DFT results

crystal, space group, system, method, remark, me* [m0]
Sr2HfTiO6, Amm2, biaxially strained by -2.4% in the (001) plane, DFT (PBE), doubtful, 2.25
CsTlAs2F12, P-1, -, DFT (PBE), -, 1.08
La2TaSbO8, Cm, -, r2SCAN meta-GGA, -, 1.45
MgCdZn2O4, P1, -, DFT (PBE), doubtful: it relaxed to a cell whose proportions differ from the given one's by over 8%, 0.19
GeC7, P-43m, -, DFT (PBE), -, 0.43
LaScNb2O8, I-4, +1.5% axial strain in the [001] direction, DFT (PBEsol), doubtful, 3.66
MgSn3O4, P4mm, -, DFT-LDA, -, 0.44
PbZnO2, P4/nmm, "under biaxial strain of +3% in the (001) plane, other dimensions fixed", r2SCAN meta-GGA, -, 0.29